crystal  case  theory  remark  result
Si(100)-2×1:Cl, with a single Cl on every dimer atom  reaction GeH4 → GeH3* + H* (opening one of the surface's Si-Si bonds), surface cell area 1.18 nm²  optB88-vdW//r²SCAN+rVV10  r2SCAN+rVV10 missed its lab check on barriers; an approximate top, which may be no true saddle  activation barrier relative to the adsorbed state 2.03 eV; ΔE‡ relative to the separated reactants 1.84 eV
SiO$_{2}$(101) surface (α-cristobalite) bearing 4.9 OH/nm² as single silanols  reaction O-H* + SiMe2(NMe2)2 → O-SiMe2(NMe2)* + HNMe2 (first ligand exchange), 1.63 nm² supercell  ωB97M-V//r²SCAN+rVV10 with a CCSD(T) cluster correction  r2SCAN+rVV10 missed its lab check on barriers; a higher saddle may lie on the way  E$_{a}$ from the adsorbed state 0.48 eV; ΔE$_{TS}$ with reactants at infinite separation as reference -0.50 eV
bare monoclinic HfO2(-111)  reaction HfCp(NMe2)3 → Hf(C5H5)(NMe2)2* + NMe2* (dissociative adsorption), 1.31 nm² cell  r²SCAN+rVV10  this method missed its lab check on barriers; a higher saddle may lie on the way; a more strongly bound state lies off this path; the saddle covers only a later part of the step; the saddle may be that of another motion  E$_{a}$ from the adsorbed state 0.83 eV; overall kinetic barrier (largest cumulative energy climb between any state and a later one) 0.83 eV
amorphous Al$_{2}$O$_{3}$ with 7.2 OH/nm²  reaction O-H* + Mo(PhEt)2 → O-Mo(PhEt)(PhEt·H)* (Mo(PhEt)2 = bis(ethylbenzene)molybdenum) at a full inhibitor layer of acetylacetone (enol) (bound by Hacac + OH* → C5H7O2* + H2O; 3.6 per nm²), surface cell area 1.11 nm²  HSE06-D3(BJ)//r²SCAN+rVV10  not checked against measurements; a higher saddle may lie on the way; crowded by its periodic images; one patch of a glass that a learned potential made; the slab has a lower form  activation barrier relative to the adsorbed state 5.17 eV
otherwise clean Si(001)-2×1, with its top layer of Ge  reaction BH2* → BH* + H* (decomposition of an adsorbed fragment; the group's H moves to a surface Ge atom that is three or more bonds from its site, and its B atom bonds to a surface Ge atom that is bonded to its site) at the two atoms of one dimer (Ge-BH2 and Ge-H), 2.36 nm² cell  rev-vdW-DF2//r²SCAN+rVV10  r2SCAN+rVV10 missed its lab check on barriers; the surface rearranged as it relaxed  reaction barrier 1.61 eV; reverse activation energy 1.04 eV
amorphous Si$_{3}$N$_{4}$ slab bearing 4.3 NH$_{2}$ and 4.3 NH per square nanometer of surface  etch step (*N)SiF3 + H2O(g) → *NH + SiF3(OH)(g) (H2O breaking the last Si-N back bond; once the site has reacted with 2 HF; the site also has a dative bond to *NH2), Si site, nearest neighbors before the step: F 1.61 Å, F 1.61 Å, F 1.63 Å, N 1.73 Å, N 2.15 Å, bond broken: 1.73 Å, cell area: 1.16 nm²  HSE06-D3(BJ)//r²SCAN+rVV10  r2SCAN+rVV10 missed its lab check on barriers; its edge-sharing tetrahedra may be unusually reactive; one patch of a glass that a learned potential made; one site of one small amorphous model; the surface is metastable, as it has a lower form  E$_{a}$ (from the adsorbed state) 1.24 eV; saddle-point energy relative to the separated-reactant asymptote 0.83 eV; transition-state energy relative to the adsorbed products 1.56 eV